{"compound": "orthorhombic VTaN₂", "space_group": "Amm2", "method": "rSCAN", "near-Fermi-level density of states (DOS, window half-width ≈ 0.4 eV) [states/eV per atom]": 0.126}
{"compound": "hexagonal Cr₂Ta", "space_group": "P6₃/mmc", "method": "vdW-DF-cx", "near-Fermi-level density of states (DOS, window half-width ≈ 0.4 eV) [states/eV per atom]": 0.936}
{"compound": "cubic Bi₃Sr₄", "space_group": "I4̄3d", "system": "ε_[111] = +1.2%, uniaxial", "method": "DFT (PBE)", "remark": "doubtful", "near-Fermi-level density of states (DOS, window half-width ≈ 0.4 eV) [states/eV per atom]": 0.556}
{"compound": "trigonal SnSi₅C₄Ge₂", "space_group": "P3m1", "method": "GFN1-xTB (tight binding)", "near-Fermi-level density of states (DOS, window half-width ≈ 0.4 eV) [states/eV per atom]": 0.141}
{"compound": "monoclinic SnCSe₄", "space_group": "C2/m", "method": "DFT (PBE)", "near-Fermi-level density of states (DOS, window half-width ≈ 0.4 eV) [states/eV per atom]": 0.382}
{"compound": "orthorhombic Ti₅Ta₃Si₈", "space_group": "Pmm2", "method": "DFT (PBE)", "near-Fermi-level density of states (DOS, window half-width ≈ 0.4 eV) [states/eV per atom]": 0.593}
{"compound": "B2 MoW", "method": "WC", "near-Fermi-level density of states (DOS, window half-width ≈ 0.4 eV) [states/eV per atom]": 0.547}
{"compound": "monoclinic W₂Ta₂Ge₃Si₅", "space_group": "Pm", "system": "ε_[001] = +1.2%, uniaxial", "method": "DFT (PBEsol)", "near-Fermi-level density of states (DOS, window half-width ≈ 0.4 eV) [states/eV per atom]": 0.261, "strain energy per atom [meV per atom]": 2.683, "uniaxial stress (tension positive) [GPa]": 4.923}
{"compound": "orthorhombic PdPtNb₂Si₂", "space_group": "Pmn2₁", "system": "(001) plane strained biaxially by +2%", "method": "DFT (PBEsol)", "near-Fermi-level density of states (DOS, window half-width ≈ 0.4 eV) [states/eV per atom]": 0.563, "strain energy per atom [meV per atom]": 12.65, "half-trace of the in-plane stress tensor (compression negative) [GPa]": 6.830}
{"compound": "monoclinic V₃TiO₈", "space_group": "P2/m", "method": "rVV10", "near-Fermi-level density of states (DOS, window half-width ≈ 0.4 eV) [states/eV per atom]": 0.483, "electron spin polarization in an energy window around EF [%]": 88.81, "largest atomic spin magnetic moment [μ_B]": 0.928}
{"compound": "TaNb3S7Te", "space_group": "Cm", "method": "DFT (PBEsol)", "near-Fermi-level density of states (DOS, window half-width ≈ 0.4 eV) [states/eV per atom]": 0.637}
{"compound": "monoclinic Ag₅In₃O₄", "space_group": "C2/m", "system": "under an applied pressure of 3 GPa", "method": "DFT-LDA", "near-Fermi-level density of states (DOS, window half-width ≈ 0.4 eV) [states/eV per atom]": 0.305}